Calculated properties

clean β-Ga2O3(010), reaction GaCl3(PMe3)* + PMe3(g) → GaCl3(PMe3)2* at a top Ga atom (originally bonded to 3 O), A = 1.37 nm² per surface cell by rev-vdW-DF2//r2SCAN+rVV10 (remark: not checked against measurements; a state may be metastable; the surface is metastable, as it has a lower form) => ligand-uptake reaction energy -0.55 eV
gas-phase dissociative electron attachment e⁻ + i-C3F7OCH3 → (CF3)2CFOCH2⁻ (rearranged) + H, parent molecule: heptafluoroisopropyl methyl ether by ωB97M-V//ωB97X-D3(BJ) (remark: not checked against measurements) => thermochemical threshold Eth(0 K) 1.54 eV
*CH3CH2CH2CH3 → *CH3CH2CH2CH2 + *H on theta-CuAl2(001) (Al-terminated) by rev-vdW-DF2 => C–H distance in the transition state, breaking bond 1.50 Å, ν‡ (magnitude of the imaginary frequency, fixed slab) 1333 cm⁻¹, q_ads(TS), net Bader charge -0.90 e, E_ZPE(TS) − E_ZPE(IS) -0.17 eV
gas-phase DEA pathway from ZrCl(NH2)3 to the fragment anion NH2⁻ and its neutral counterpart ZrCl(NH2)2 by ωB97M-V//ωB97X-D3(BJ) (remark: not checked against measurements) => thermochemical threshold Eth(0 K) 3.59 eV
rutile TiO2 with 4 F_O and 1 V_Ti per 16-f.u. cell, lowest in energy of the arrangements tried, relaxed to σij = 0, P1 space group, indexed on the ideal rutile cell with a ≤ b by r2SCAN+rVV10 (remark: this method missed its lab check; the cell is polar, so this may be a frozen ferroelectric's response; undoped rutile TiO2 comes out much too soft) => soft phonon frequency for polarization along a 69 cm⁻¹, soft-mode frequency (E ∥ b) 69 cm⁻¹, ω_soft (E ∥ c) 68 cm⁻¹, Δε_soft/ε_ion along a 0.23, soft-mode fraction of the ionic dielectric constant along b 0.32, fraction of the c-axis ionic permittivity due to the soft mode 0.40
electron-attachment-induced cleavage of vapor-phase TiH3 into neutral TiH2 and the atomic hydrogen anion by r2SCAN-D4//ωB97X-D3(BJ) (remark: not checked against measurements) => thermochemical threshold Eth(0 K) 1.85 eV
initially bare Cu(111), after adding 9.1 Cl per nm², one impact of a neutral 50 eV Ar atom, incident along the normal, aimed at a point 0.1 Å from the middle of the widest gap between the top atoms, on a line that passes 0.09 Å from Cu 0.5 Å below the top and 1.39 Å from Cu 2.5 Å below the top, slab at 0 K, at the moment of the greatest force on the projectile by PBEsol on r2SCAN geometries (remark: not checked against measurements; the pseudopotentials make the closest collision's repulsion too high; one trajectory, not a mean) => PE vs. resting slab + distant projectile 31.44 eV
reaction RhO(Cp)* → RhO* + (Cp)* on Rh(111) by r2SCAN+rVV10//rev-vdW-DF2 (remark: the same calculation in rev-vdW-DF2 missed its lab check; DFT didn't follow the whole path; the slab's lower magnetic state isn't used) => activation energy (Ea) relative to the adsorbed reactant state 0.89 eV
V_O in a-In-Zn-O (In:Zn = 1:1), mean over 3 sites with 4 In around the O site, Fermi level at the conduction band minimum, against ½O2 by HSE06 hybrid DFT (remark: a learned potential made the glass; not checked against measurements; some of its traps are shallow in r2SCAN, and may ionise in a larger cell) => defect formation energy E^f[X^q] for q = 0 3.20 eV
indium phosphide (InP), indium-site cadmium, -1 charge state, 1 × 10²⁰ defects per cm³, excluding phonon scattering by free carriers by HSE06 (partly with r2SCAN force constants) + T-matrix and Boltzmann transport (remark: the same calculation in r2SCAN missed its lab check on dopants that give free carriers; the defect's scattering is probably a little low) => mean phonon-defect scattering rate τ⁻¹ at a frequency of 0.5 THz 0.0066 ns⁻¹, mean phonon-defect scattering rate τ⁻¹ at a frequency of 1 THz 0.16 ns⁻¹, mean phonon-defect scattering rate τ⁻¹ at a frequency of 1.5 THz 2.9 ns⁻¹, mean phonon-defect scattering rate τ⁻¹ at a frequency of 2 THz 25 ns⁻¹, mean phonon-defect scattering rate τ⁻¹ at a frequency of 3 THz 24 ns⁻¹
gaseous NiI, name: nickel monoiodide by CCSD(T)//ωB97X-D3(BJ) (remark: not checked against measurements; a ground state's spin is unsure; probably a little low, as the bonds to iodine come out too short) => VDE of the anion 1.48 eV
interstitial O in amorphous In-Zn oxide (In:Zn = 5:1), at a site where it rests at charge 0 as a peroxide ion, with O bonded to In at 2.11 Å, In at 2.17 Å, and O bonded to In at 2.12 Å, In at 2.16 Å by r2SCAN meta-GGA (remark: a learned potential made the glass; not checked against measurements, and a related check on crystals missed; one site in one model; includes a lasting rearrangement of the glass) => trap level Et − Ev (0/2-) 0.65 eV